DFT results

gas-phase reaction HfCp2I2 → HfCp2I + I / a collision-limit estimate on ωB97M-V//PBE0-D3(BJ) (remark: not checked against measurements) / upper limit of log10 k∞ (k∞ in s⁻¹) at 200 °C: -15.5 / upper limit of log10 k∞ (k∞ in s⁻¹) at 300 °C: -9.9 / upper limit of log10 k∞ (k∞ in s⁻¹) at 400 °C: -5.9
gas-phase reaction LaF3 → LaF2 + F / a collision-limit estimate on r2SCAN-D4//PBE0-D3(BJ) (remark: not checked against measurements) / upper limit of log10 k∞ (k∞ in s⁻¹) at 200 °C: -54.7 / upper limit of log10 k∞ (k∞ in s⁻¹) at 300 °C: -42.2 / upper limit of log10 k∞ (k∞ in s⁻¹) at 400 °C: -33.4
gas-phase reaction ZrCl(OMe)3 → Zr(OMe)3 + Cl / a collision-limit estimate on r2SCAN-D4//PBE0-D3(BJ) (remark: not checked against measurements) / upper limit of log10 k∞ (k∞ in s⁻¹) at 200 °C: -37.5 / upper limit of log10 k∞ (k∞ in s⁻¹) at 300 °C: -27.8 / upper limit of log10 k∞ (k∞ in s⁻¹) at 400 °C: -21.0
gas-phase reaction TiCl4(OH2) → TiCl4 + H2O / a collision-limit estimate on r2SCAN-D4//PBE0-D3(BJ) (remark: not checked against measurements) / upper limit of log10 k∞ (k∞ in s⁻¹) at 200 °C: 12.8
gas-phase reaction AlBr3(py) → AlBr3 + pyridine, py: pyridine / a collision-limit estimate on CCSD(T)//PBE0-D3(BJ) (remark: not checked against measurements) / upper limit of log10 k∞ (k∞ in s⁻¹) at 200 °C: -0.2 / upper limit of log10 k∞ (k∞ in s⁻¹) at 300 °C: 3.0 / upper limit of log10 k∞ (k∞ in s⁻¹) at 400 °C: 5.3
gas-phase reaction Si(NMe2)4 → Si(NMe2)3 + NMe2 / a collision-limit estimate on CCSD(T)//PBE0-D3(BJ) (remark: not checked against measurements) / upper limit of log10 k∞ (k∞ in s⁻¹) at 200 °C: -24.5 / upper limit of log10 k∞ (k∞ in s⁻¹) at 300 °C: -16.5 / upper limit of log10 k∞ (k∞ in s⁻¹) at 400 °C: -10.9
gas-phase reaction MnCp(CO)2(NCMe) → MnCp(CO)(NCMe) + CO, NCMe: acetonitrile / a collision-limit estimate on CCSD(T)//PBE0-D3(BJ) (remark: not checked against measurements) / upper limit of log10 k∞ (k∞ in s⁻¹) at 200 °C: -0.7 / upper limit of log10 k∞ (k∞ in s⁻¹) at 300 °C: 2.9 / upper limit of log10 k∞ (k∞ in s⁻¹) at 400 °C: 5.3
the gas-phase reaction BiEt3 → BiEt2 + Et / a collision-limit estimate on r2SCAN-D4//PBE0-D3(BJ) (remark: not checked against measurements) / upper limit of log10 k∞ (k∞ in s⁻¹) at 200 °C: 0.6 / upper limit of log10 k∞ (k∞ in s⁻¹) at 300 °C: 4.0 / upper limit of log10 k∞ (k∞ in s⁻¹) at 400 °C: 6.4
the gas-phase reaction TiMe → Ti + Me / a collision-limit estimate on ωB97M-V//PBE0-D3(BJ) (remark: not checked against measurements; a ground state's spin is unsure) / upper limit of log10 k∞ (k∞ in s⁻¹) at 200 °C: -7.1 / upper limit of log10 k∞ (k∞ in s⁻¹) at 300 °C: -3.1 / upper limit of log10 k∞ (k∞ in s⁻¹) at 400 °C: -0.3
the gas-phase reaction Li(NH2) → Li + NH2 / a collision-limit estimate on ωB97M(2)//PBE0-D3(BJ) (remark: not checked against measurements) / upper limit of log10 k∞ (k∞ in s⁻¹) at 200 °C: -17.3 / upper limit of log10 k∞ (k∞ in s⁻¹) at 300 °C: -11.6 / upper limit of log10 k∞ (k∞ in s⁻¹) at 400 °C: -7.5
gas-phase reaction SiCl3(NHEt) → SiCl3 + NHEt / a collision-limit estimate on ωB97M(2)//PBE0-D3(BJ) (remark: not checked against measurements) / upper limit of log10 k∞ (k∞ in s⁻¹) at 200 °C: -29.7 / upper limit of log10 k∞ (k∞ in s⁻¹) at 300 °C: -21.1 / upper limit of log10 k∞ (k∞ in s⁻¹) at 400 °C: -15.1
the gas-phase reaction SnCl3(O2CH) → SnCl3 + O2CH / a collision-limit estimate on ωB97M-V//PBE0-D3(BJ) (remark: not checked against measurements) / upper limit of log10 k∞ (k∞ in s⁻¹) at 200 °C: -19.8 / upper limit of log10 k∞ (k∞ in s⁻¹) at 300 °C: -13.0 / upper limit of log10 k∞ (k∞ in s⁻¹) at 400 °C: -8.2
the gas-phase reaction AlMeCl2(CO) → AlMeCl2 + CO / a collision-limit estimate on ωB97M(2)//PBE0-D3(BJ) (remark: not checked against measurements) / upper limit of log10 k∞ (k∞ in s⁻¹) at 200 °C: 13.0
gas-phase reaction Ti(MeCp)(NEt2)3 → Ti(MeCp)(NEt2)2 + NEt2 / a collision-limit estimate on PBE0-D3(BJ) (remark: not checked against measurements) / upper limit of log10 k∞ (k∞ in s⁻¹) at 200 °C: -5.0 / upper limit of log10 k∞ (k∞ in s⁻¹) at 300 °C: -0.4 / upper limit of log10 k∞ (k∞ in s⁻¹) at 400 °C: 2.8
gas-phase reaction GaMe2(NSi2H6) → GaMe2 + NSi2H6, NSi2H6: disilylamido / a collision-limit estimate on ωB97M-V//PBE0-D3(BJ) (remark: not checked against measurements) / upper limit of log10 k∞ (k∞ in s⁻¹) at 200 °C: -26.5 / upper limit of log10 k∞ (k∞ in s⁻¹) at 300 °C: -18.5 / upper limit of log10 k∞ (k∞ in s⁻¹) at 400 °C: -12.9
the gas-phase reaction Ga(NMe2)2(OiPr) → Ga(NMe2)(OiPr) + NMe2 / a collision-limit estimate on CCSD(T)//PBE0-D3(BJ) (remark: not checked against measurements) / upper limit of log10 k∞ (k∞ in s⁻¹) at 200 °C: -14.7 / upper limit of log10 k∞ (k∞ in s⁻¹) at 300 °C: -8.8 / upper limit of log10 k∞ (k∞ in s⁻¹) at 400 °C: -4.6
gas-phase reaction Ge(NEt2)2 → Ge(NEt2) + NEt2 / a collision-limit estimate on ωB97M(2)//PBE0-D3(BJ) (remark: not checked against measurements) / upper limit of log10 k∞ (k∞ in s⁻¹) at 200 °C: -11.1 / upper limit of log10 k∞ (k∞ in s⁻¹) at 300 °C: -5.6 / upper limit of log10 k∞ (k∞ in s⁻¹) at 400 °C: -1.8
the gas-phase reaction MnBr(CO)5 → Mn(CO)5 + Br / a collision-limit estimate on CCSD(T)//PBE0-D3(BJ) (remark: not checked against measurements; a large T1 diagnostic) / upper limit of log10 k∞ (k∞ in s⁻¹) at 200 °C: -13.5 / upper limit of log10 k∞ (k∞ in s⁻¹) at 300 °C: -8.2 / upper limit of log10 k∞ (k∞ in s⁻¹) at 400 °C: -4.4
gas-phase reaction BMe3 → BMe2 + Me / a collision-limit estimate on ωB97M-V//PBE0-D3(BJ) (remark: not checked against measurements) / upper limit of log10 k∞ (k∞ in s⁻¹) at 200 °C: -29.7 / upper limit of log10 k∞ (k∞ in s⁻¹) at 300 °C: -21.2 / upper limit of log10 k∞ (k∞ in s⁻¹) at 400 °C: -15.2
gas-phase reaction PH2(SiMe3) → PH2 + SiMe3 / a collision-limit estimate on ωB97M-V//PBE0-D3(BJ) (remark: not checked against measurements) / upper limit of log10 k∞ (k∞ in s⁻¹) at 200 °C: -17.4 / upper limit of log10 k∞ (k∞ in s⁻¹) at 300 °C: -11.3 / upper limit of log10 k∞ (k∞ in s⁻¹) at 400 °C: -7.0
gas-phase reaction La(vinyl)Cl2 → LaCl2 + vinyl / a collision-limit estimate on ωB97M-V//PBE0-D3(BJ) (remark: not checked against measurements) / upper limit of log10 k∞ (k∞ in s⁻¹) at 200 °C: -19.9 / upper limit of log10 k∞ (k∞ in s⁻¹) at 300 °C: -13.1 / upper limit of log10 k∞ (k∞ in s⁻¹) at 400 °C: -8.4
the gas-phase reaction Al(NHMe)3 → Al(NHMe)2 + NHMe / a collision-limit estimate on r2SCAN-D4//PBE0-D3(BJ) (remark: not checked against measurements) / upper limit of log10 k∞ (k∞ in s⁻¹) at 200 °C: -22.5 / upper limit of log10 k∞ (k∞ in s⁻¹) at 300 °C: -15.1 / upper limit of log10 k∞ (k∞ in s⁻¹) at 400 °C: -10.0
gas-phase reaction SiCl3(NMe2) → SiCl3 + NMe2 / a collision-limit estimate on ωB97M-V//PBE0-D3(BJ) (remark: not checked against measurements) / upper limit of log10 k∞ (k∞ in s⁻¹) at 200 °C: -25.7 / upper limit of log10 k∞ (k∞ in s⁻¹) at 300 °C: -17.8 / upper limit of log10 k∞ (k∞ in s⁻¹) at 400 °C: -12.3
gas-phase reaction Ga(OH)2 → Ga(OH) + OH / a collision-limit estimate on ωB97M(2)//PBE0-D3(BJ) (remark: not checked against measurements) / upper limit of log10 k∞ (k∞ in s⁻¹) at 200 °C: -6.2 / upper limit of log10 k∞ (k∞ in s⁻¹) at 300 °C: -2.2 / upper limit of log10 k∞ (k∞ in s⁻¹) at 400 °C: 0.7
gas-phase reaction [Zn(OiPr)2]2 → 2 Zn(OiPr)2 / a collision-limit estimate on ωB97M(2)//PBE0-D3(BJ) (remark: not checked against measurements) / upper limit of log10 k∞ (k∞ in s⁻¹) at 200 °C: 0.4 / upper limit of log10 k∞ (k∞ in s⁻¹) at 300 °C: 3.8 / upper limit of log10 k∞ (k∞ in s⁻¹) at 400 °C: 6.3
the gas-phase reaction Fe(chd)(CO)3 → Fe(chd)(CO)2 + CO, chd: 1,3-cyclohexadiene / a collision-limit estimate on PBE0-D3(BJ) (remark: not checked against measurements; a ground state's spin is unsure) / upper limit of log10 k∞ (k∞ in s⁻¹) at 200 °C: -3.4 / upper limit of log10 k∞ (k∞ in s⁻¹) at 300 °C: 0.5 / upper limit of log10 k∞ (k∞ in s⁻¹) at 400 °C: 3.1
gas-phase reaction Si(OEt)4 → Si(OEt)3 + OEt / a collision-limit estimate on ωB97M-V//PBE0-D3(BJ) (remark: not checked against measurements) / upper limit of log10 k∞ (k∞ in s⁻¹) at 200 °C: -35.9 / upper limit of log10 k∞ (k∞ in s⁻¹) at 300 °C: -25.8 / upper limit of log10 k∞ (k∞ in s⁻¹) at 400 °C: -18.7
the gas-phase reaction Fe(guan)2 → Fe(guan) + guan, guan: N,N'-diisopropyl-2-dimethylamidoguanidinato / a collision-limit estimate on ωB97M-V//PBE0-D3(BJ) (remark: not checked against measurements; a ground state's spin is unsure) / upper limit of log10 k∞ (k∞ in s⁻¹) at 200 °C: -26.0 / upper limit of log10 k∞ (k∞ in s⁻¹) at 300 °C: -17.7 / upper limit of log10 k∞ (k∞ in s⁻¹) at 400 °C: -11.9
gas-phase reaction GaMe2(SiCl3) → GaMe2 + SiCl3 / a collision-limit estimate on CCSD(T)//PBE0-D3(BJ) (remark: not checked against measurements) / upper limit of log10 k∞ (k∞ in s⁻¹) at 200 °C: -15.7 / upper limit of log10 k∞ (k∞ in s⁻¹) at 300 °C: -9.8 / upper limit of log10 k∞ (k∞ in s⁻¹) at 400 °C: -5.6
gas-phase reaction Pd(acac)2 → Pd(acac) + acac, acac: acetylacetonato / a collision-limit estimate on CCSD(T)//PBE0-D3(BJ) (remark: not checked against measurements) / upper limit of log10 k∞ (k∞ in s⁻¹) at 200 °C: -16.7 / upper limit of log10 k∞ (k∞ in s⁻¹) at 300 °C: -9.9 / upper limit of log10 k∞ (k∞ in s⁻¹) at 400 °C: -5.1
gas-phase reaction ZrCl2(NH2)2 → ZrCl(NH2)2 + Cl / a collision-limit estimate on r2SCAN-D4//PBE0-D3(BJ) (remark: not checked against measurements) / upper limit of log10 k∞ (k∞ in s⁻¹) at 200 °C: -38.0 / upper limit of log10 k∞ (k∞ in s⁻¹) at 300 °C: -28.5 / upper limit of log10 k∞ (k∞ in s⁻¹) at 400 °C: -21.8
gas-phase reaction Co(acac)2 → Co(acac) + acac, acac: acetylacetonato / a collision-limit estimate on ωB97M(2)//PBE0-D3(BJ) (remark: not checked against measurements) / upper limit of log10 k∞ (k∞ in s⁻¹) at 200 °C: -26.0 / upper limit of log10 k∞ (k∞ in s⁻¹) at 300 °C: -17.8 / upper limit of log10 k∞ (k∞ in s⁻¹) at 400 °C: -12.1